Within transition-state theory on r²SCAN+rVV10 with PBEsol's prefactor, Cu/Cu(100), single adatom at a close-packed step with alternating Cu and Mn edge atoms (remark: this method missed its lab check on barriers; the added element's arrangement is assumed) is found to have a rate per path of hopping on the terrace (25 °C) of 62 s⁻¹, a rate per path of hopping on the terrace (100 °C) of 9100 s⁻¹, a rate per path of hopping on the terrace (250 °C) of 2.7e+06 s⁻¹ and a rate per path of hopping on the terrace (400 °C) of 6.3e+07 s⁻¹.

Within transition-state theory on RPBE with PBEsol's prefactor, a lone rhodium adatom at an A step on Rh(111) whose edge has titanium in every second site (remark: the same calculation in r2SCAN+rVV10 missed its lab check on barriers; the added element's arrangement is assumed) is found to have a rate per path of hopping on the terrace (25 °C) of 5.4e+08 s⁻¹, a rate per path of hopping on the terrace (100 °C) of 2.9e+09 s⁻¹, a rate per path of hopping on the terrace (250 °C) of 1.9e+10 s⁻¹ and a rate per path of hopping on the terrace (400 °C) of 5.6e+10 s⁻¹.